Computed values

Crystal & Space group & Case & Method & Result \\
\hline
gold iodide AuI & - & atomically thin sheet & PW91 & ionisation energy 5.07 eV \\
barium strontium titanium oxide BaSr₂Ti₃O₉ & P4/mmm & +3% uniaxial strain along [110] & HSE06 & calculated min. direct gap 3.352 eV \\